When hexagonal LaRh₂ (P6₃/mmc, No. 194) is calculated with r2SCAN, the E_f is -0.67 eV atom⁻¹.
When tetragonal LaPbO (P4/nmm, No. 129) is calculated with HSE06, the B0 is 61 GPa.
We ran r2SCAN on a (001)-oriented surface of tetragonal ScCo₄Sn₂Ge₄ (I4̄2m, No. 121) (film thickness 12.4 Å) and found that its γ_surf is 1.33 J m-2.
When Pt incorporated on the Cu sublattice (site 3 of 3) in trigonal NiCu₂Zn₃ (P3̄m1, No. 164) (site fraction 1/12) is calculated with PBEsol (remark: doubtful), the substitution energy E_sub is -0.79 eV.
We ran TM on hexagonal CuIn (P6/mmm, No. 191) (remark: doubtful: it includes the strain energy of another functional's geometry) and found that its E_f is -0.01 eV atom⁻¹.
We ran HISS on a (111)-oriented surface of cubic Ni₈N (Fm3̄m, No. 225) (film thickness 8.2 Å) and found that its total magnetic moment per atom is 0.74 μB/atom.
We ran r2SCAN+rVV10 on neutral antisite Te on the Se sublattice (site 2 of 2) in trigonal Pt₃TeSSe₄ (P3, No. 143) (calculated in a cell of 27 atoms) and found that its average outward relaxation of the first-neighbor shell around the defect is -0.004 Å and its maximum atomic displacement in the host lattice is 0.073 Å.
We ran r2SCAN on a neutral Si interstitial in SrRh6Ge3Si (P-6m2) (33-atom cell, from the pure elements) and found that its formation enthalpy is 2.32 eV.
When Hg incorporated on the Al sublattice (14-fold site) in tetragonal ScTiCu₄Al₂ (P4/mmm, No. 123) (site fraction 1/8) is calculated with HSE06, the density of states N(E) averaged over approximately EF ± 0.4 eV is 0.250 states/eV per atom.
We ran HSE06 on F incorporated on the O sublattice (site 2 of 4) in monoclinic CaTiGe₂O₇ (C2, No. 5) (site fraction 1/21) (remark: doubtful: it includes the strain energy of another functional's geometry) and found that its substitution energy E_sub is 0.33 eV.
When In incorporated on the Ag sublattice (10-fold site) in orthorhombic Ba₅Ag₃ (Fmmm, No. 69) (site fraction 1/12) is calculated with r2SCAN, the substitution energy E_sub is -0.97 eV.
We ran PBEsol on a (110)-oriented surface of triclinic Cs₂ThH₂S₄ (P1̄, No. 2) (film thickness 13.1 Å) and found that its γ_surf is 0.35 J m-2.
When tetragonal Ni₃Pt₅Si₈Ge₈ (I4/mmm, No. 139) is calculated with HSE06 (remark: doubtful: it includes the strain energy of another functional's geometry), the mixing enthalpy with respect to P4/mmm NiSiGe and P4/mmm PtSiGe is 16.01 meV per atom.
When ZrAuIn (P63mc) is calculated with PET-OMAD-S (machine-learned potential), the cell volume per atom is 20.2 A^3/atom.
When P incorporated on the Se sublattice (site 2 of 5) in trigonal ordered In₀.₈₇₅Ga₀.₁₂₅Te₀.₃₇₅Se₀.₆₂₅ (P3m1, No. 156) (site fraction 1/15) is calculated with r2SCAN+D3(BJ) (remark: doubtful: the moment doesn't fit the electron count, so bands are partly filled on this k-mesh), the total spin magnetic moment of the cell is 0.556 μB and the max. atomic spin moment ms is 0.131 μB.
When a two-dimensional structure of monoclinic Hf₂TaS₃Te₃ (Cm, No. 8) (number of layers: 1) is calculated with r2SCAN+D3(BJ), the calculated band-gap energy is 0.00 eV.
We ran r2SCAN on Ge incorporated on the C sublattice in cubic Mg₂Rh₆C (Fm3̄m, No. 225) (site fraction 1/4) and found that its lattice parameter along the a axis is 7.976 Å, its doped-site bond distance d_avg, averaged over the 6 nearest neighbours is 2.290 Å and its relative change in mean atomic volume is 4.451 %.
We ran PBEsol+DMFT on trigonal Co₃Pt₂NiSi₃ (P3m1, No. 156) and found that its maximum PM-phase persistent d-shell moment is 0.205 μB, its largest instantaneous d-electron local moment is 1.389 μB and its quasiparticle mass enhancement 1/Z is 1.356.
When orthorhombic ZrTi₂MoGe₈ (C222, No. 21) is calculated with vdW-DF3-opt1, the E_f is -0.41 eV atom⁻¹.
We ran r2SCAN on AgCuAl2Se4 (Amm2) and found that its B0 is 65 GPa.
When a (100)-oriented surface of orthorhombic ordered CdS₀.₅Se₀.₅ (Pmmn, No. 59) (film thickness 7.8 Å) is calculated with PBEsol (remark: doubtful: the gap is so narrow that the bands may be crossed or inverted), the calculated minimum vertical band gap is 0.136 eV.
When a (100)-oriented surface of tetragonal ordered Cd₀.₂Zn₀.₈Te (I4̄, No. 82) (film thickness 14.6 Å) is calculated with PBEsol, the VBM depth below vacuum is 5.25 eV.
When a (010)-oriented surface of orthorhombic InTiF₅ (Imm2, No. 44) (film thickness 4.5 Å) is calculated with PBEsol, the γ_surf is 0.15 J m-2.
We ran r2SCAN on a (100)-oriented surface of monoclinic bismuth oxyselenide (C2/c, No. 15) (film thickness 16.5 Å) and found that its γ_surf is 0.20 J m-2.